Calculated properties

With r2SCAN, we obtain for the recoil ejection of SiBr3(SiH) from the surface of clean Si(100)-p(2×2) (buckled dimers) + 6.8 HBr/nm² (center-of-mass impulse on SiBr3(SiH) along the outward normal, with its Si atom 3.10 Å below the highest atom and 2 Si-Si bonds to the substrate, cell area 1.18 nm², T = 0 K) (remark: Bader's method divides the host's own bonds unreliably) a Bader charge on the kicked Si atom before the kick of 0.55 e and a pre-recoil average Bader net charge of the silicon atoms bonded to it of 0.00 e. Calculations on a C atom (in C2H5Ga; bonded to 3 H and C) of reacted GaEt3 (split into C2H5Ga (on Pt) and 2 × C2H5 (on Pt)) on bare Pt(111) (coverage 0.94 per nm²) with PBEsol ΔSCF on r2SCAN+rVV10 geometries (remark: its lab check passed, but had no case like this; other products may be lower; a charge-transfer final state, so the main line may lie higher) yield a BE(C 1s) relative to the Fermi edge with single-line experimental calibration of 284.47 eV. Calculations on the surface step AlH2* + NiCl2* → AlH2Cl* + NiCl* on the aluminum-terminated (100) face of NiAl with RPBE//rev-vdW-DF2 (remark: this method puts whole depositions too far uphill) yield an energy change of the surface reaction, each species adsorbed on its own of -0.10 eV. With DD-PBE0 on HSE06 geometries, we obtain for a pair made of a gallium-on-magnesium substitution and a lithium-on-magnesium substitution in periclase (MgO) (charge -1, spin 1/2, about C2v symmetry, nucleus: Ga with 4 O at 2.03 to 2.19 Å, part of the defect and with the most spin) (remark: this charge is never the stable one; the isotropic part lacks core polarization) an isotropic hyperfine parameter a(⁶⁹Ga) of 8155 MHz and an axial hyperfine coupling constant b of ⁶⁹Ga (with A∥ = a + 2b) of 15.2 MHz. Calculations on the reaction Al(C2H5)(dmap)* → Al(C2H5)* + dmap* on Al/Cu-terminated η2-CuAl(001) (axes b < c < a) (dmap: 1-dimethylamino-2-propoxide) with rev-vdW-DF2 (remark: this method puts whole depositions too far uphill) yield an energy change of the surface reaction, each species adsorbed on its own of 0.33 eV. With HSE06 ΔSCF on r2SCAN geometries, we obtain for a pair made of a scandium-on-silicon substitution and a carbon interstitial in 4H-SiC (4H polytype, charge +1, on the Si site with 4 C at 1.88 to 1.89 Å and the C site with 4 Si at 1.89 Å, atom: Si with 4 C at 1.84 to 1.88 Å, 2.6 Å from the defect) (remark: such values missed their lab check; the frozen core may make Si's shifts 10 to 20% too large) a Si 2p core-level shift relative to the same site in the perfect crystal of 0.82 eV and a Si 2p binding energy minus its site-averaged value in the defect-free lattice of 0.84 eV. Calculations on one F atom on a free-standing h-BN sheet, one layer thick, with a 21.8° tilt boundary of pentagonal and heptagonal rings containing N–N bonds (deposited from above, landing site, relaxed defect's faces inequivalent (one called upper)) with RPBE-D3(0) on r2SCAN+rVV10 geometries yield a net spin moment of 1 μB. Calculations on a C atom (in C2H5O; bonded to 2 H, O and C) of reacted EtOH (split into C2H5O (on Ti) and H (on Ti)) on pristine Ti(0001) (adsorbed at a surface density of 0.84 × 10¹⁴ per cm²) with RPBE ΔSCF on r2SCAN+rVV10 geometries (remark: its lab check passed, but had no case like this; other products may be lower) yield a BE(C 1s) relative to the Fermi edge with single-line experimental calibration of 286.59 eV. With harmonic transition-state theory on optB88-vdW//rev-vdW-DF2, we obtain for the reaction SiH3CH3* → CH3* + SiH3* on Ru/Si-terminated CsCl-type RuSi(110) precovered with 7.2 Cl per nm² (0.97 nm² cell) (remark: the same calculation in rev-vdW-DF2 missed its lab check on clean surfaces' barriers; the barrier may be too high, as the path starts above the reactants' lowest state; the surface itself rearranges; the layer rearranges into a higher form than its reference, and a lower one may exist) a log10 of the reactive uptake coefficient at 300 °C, excluding site blocking by the layer of -10.5. Calculations on the exchange reaction HfI4(g) + SiH(CH3)3(g) → HfHI3(g) + SiI(CH3)3(g) with ωB97X-D3(BJ) yield a new Hf–H bond length in the first product of 1.82 Å, a first-product Mayer bond order for the newly created Hf–H bond of 0.99, a Hirshfeld partial charge on the Hf atom of the first product of 0.46 e, a newly formed Si–I bond distance in product 2 of 2.45 Å, a MBO(Si–I) for the new bond in the second product of 1.06 and a net charge on Si in the second product from Hirshfeld population analysis of 0.35 e. Calculations on EtOH adsorbed on bare tetragonal W2N(001), of the β-Mo2N type (coverage 0.68 per nm², intact) with r2SCAN+rVV10 (remark: this method missed its lab check; the surface is metastable, as it has a lower form) yield an adsorption energy, defined as E(adsorbate/surface) − E(surface) − E(free adsorbate) of -1.33 eV. With LDA, we obtain for rutile TiO2 with 1 La for Ti and 1 Ta for Ti in 16 formula units (lowest arrangement found, stress-free, space group P1, the ideal rutile cell's axes a ≤ b) (remark: the same calculation in r2SCAN+rVV10 missed its lab check; the rutile cell is partly reconstructed; the rutile cell can't hold a distortion that may lower it; the cell is polar, so this may be a frozen ferroelectric's response; undoped rutile TiO2 comes out much too soft) a relative weight of the soft mode in the phonon part of the permittivity (E ∥ b) of 0.21. With binary-encounter-Bethe (BEB) theory on G0W0 levels//ωB97X-D3(BJ), we obtain for gaseous CdBr (name: cadmium monobromide) (remark: not checked against measurements) a total cross section for ionization by electron impact at 10 eV of 0.227 Å², a total cross section for ionization by electron impact at 12 eV of 1.24 Å², a total cross section for ionization by electron impact at 15 eV of 2.89 Å², a total cross section for ionization by electron impact at 20 eV of 4.92 Å², a total cross section for ionization by electron impact at 30 eV of 7.60 Å² and a total cross section for ionization by electron impact at 50 eV of 9.36 Å². With PBEsol on HSE06 geometries, we obtain for a pair made of a tantalum-on-hafnium substitution and an yttrium-on-zirconium substitution in ordered Hf0.5Zr0.5O2 (space group Pc, #7) (polar orthorhombic phase, Hf and Zr in alternate (001) planes, charge -1, spin 1/2, about C1 symmetry, nucleus: Ta with 7 O at 1.95 to 2.29 Å, part of the defect and with the most spin) an atomic spin population (Voronoi partitioning) of 0.542 electrons. Calculations on a surface Zn atom (bonded to 4 O, and to F of the adsorbate; 1.0 Å below the adsorbate-free surface's top heavy atom) beside reacted NF3 (split into NO (with O from the slab, on O) and 3 × F (on Zn)) on hydroxyl-covered wurtzite-type ZnO(0001) bearing 5.6 bridge-bonded OH groups per square nanometer (adsorbed at a surface density of 0.92 × 10¹⁴ per cm²) with PBEsol ΔSCF on r2SCAN+rVV10 geometries (remark: its lab check passed, but had no case like this; the slab has an unscreened polarization field; the slab's own field lowers the top's lines by roughly 0.2 eV against the substrate's; other products may be lower) yield a Zn 2p3/2 core-level shift with respect to the substrate line of -0.07 eV. With rev-vdW-DF2, we obtain for the band of the C-C stretch of CH3 bonded to C (mixed with the N-C stretch of CH2 bonded to C and N; the lower in wavenumber of 2 such; 2 modes per cell) at the reacting site after the step N-H* + Hf(NEtMe)4 → N-Hf(NEtMe)3* + HNEtMe on α-cristobalite SiO2(101) with 4.9 NH2 per nm² (1.6 nm² cell) (remark: not checked against measurements; one of several forms of this termination; the product may have lower forms) an infrared intensity I⊥ (per cell, field perpendicular to the surface plane) of 16 km/mol. With HSE06, we obtain for a pair made of a chlorine-on-oxygen substitution and a lanthanum-on-zirconium substitution in monoclinic ZrO2 (charge -1, spin 1/2, on the O site with 3 Zr at a mean 2.09 Å, about C1 symmetry, nucleus: O with 4 Zr at 2.13 to 2.30 Å, 3.76 Å from the atom with the most spin) a ¹⁷O principal hyperfine coupling constant (smallest in magnitude) of 1.42 MHz, a ¹⁷O HFC principal value Aii (second largest in magnitude) of 1.56 MHz, a principal component of A(¹⁷O) with the largest absolute value of -5.03 MHz and a core contribution to the ¹⁷O Fermi contact term of 1.39 MHz. With r2SCAN, we obtain for diffusion of the interstitial B along the Σ5 (310)[001] symmetric tilt grain boundary in fluorite NiSi2 (remark: not checked against measurements; some host atoms leave their sites in the lowest form) an energy change on moving the defect from bulk NiSi2 to the boundary (negative if energetically favourable) of -3.37 eV. With HISS, we obtain for an As dangling bond (backed by two Ga and one As) near the interface of Al2O3 on As-terminated GaAs(001) (1.6 Å into the GaAs from interface 2, the lower As-terminated (001) face of GaAs against Al2O3, total charge 0, reaction: As-H + H2O → As-OH + H2) (remark: one path at one site in one model; a route with other bond changes is lower; an end point may not be fully relaxed; more than one step, with one saddle converged; a lower spin state wasn't relaxed; not checked against measurements) a reverse energy barrier of 2.21 eV. With PBEsol on r2SCAN geometries, we obtain for interstitial Ga in TiB2 (space group P6/mmm) (remark: not checked against measurements; may not be converged with the cell's size; it pushes an atom of B off its site) a solution energy of Ga relative to bulk Ga of 9.10 eV. Calculations on the band of the antisymmetric stretch of H bonded to Hf and Si (mixed with the symmetric stretch of H bonded to Hf and Si; the higher in wavenumber of 2 such; one mode per cell) at the reacting site after the step O-H* + SiH3(NSi2H6) → O-SiH3* + disilazane on hydroxylated m-HfO2(-111) with 2.3 terminal and 2.3 bridging OH groups per nm² (cell covering 1.3 square nanometres) with r2SCAN+rVV10 (remark: such values missed their lab check in r2SCAN+rVV10; the product may have lower forms) yield a harmonic vibrational wavenumber ν̃ of 1676 cm^-1 and a harmonic wavenumber after deuteration (H → D) of 1197 cm^-1. Calculations on an O atom (bonded to 2 Ga and 1 Zn; 2.71 Å from the defect) at interstitial H (charge -1; as H on metal; nearest metals Ga at 1.5 Å, Ga at 2.6 Å, Ga at 2.8 Å, Ga at 3.1 Å and Zn at 3.1 Å) in a-GaZnO (Ga:Zn = 2:1) with r2SCAN (remark: such values missed their lab check; a learned potential made the glass; usually not the lowest form at this charge; includes a lasting rearrangement of the glass) yield a nuclear quadrupole coupling constant C_Q of ¹⁷O of 6.03 MHz and a quadrupolar asymmetry parameter ηQ of 0.47. With RPBE//rev-vdW-DF2, we obtain for the reaction Zr(CH3NCH2)(N(CH3)2)* → Zr(N(CH3)2)* + CH3NCH2* on Al-terminated D023-ZrAl3(110) an activation energy (Ea) relative to the adsorbed reactant state of 1.01 eV. Calculations on the reaction Si3H8* + Br* → SiH3SiH2SiH2* + HBr* on Si-terminated Mo3Si(110) precovered with 7.4 Br per nm² (1.35 nm² cell) with harmonic transition-state theory on rev-vdW-DF2 (remark: this method missed its lab check on clean surfaces' barriers; it may split as it lands; the barrier may be too high, as the path starts above the reactants' lowest state; the layer rearranges into a higher form than its reference, and a lower one may exist) yield a log10 of the forward reaction rate per site in s⁻¹ at unit coverages and 200 °C of -10.8, a log10 of the forward reaction rate per site in s⁻¹ at unit coverages and 300 °C of -7.0 and a log10 of the forward reaction rate per site in s⁻¹ at unit coverages and 400 °C of -4.4.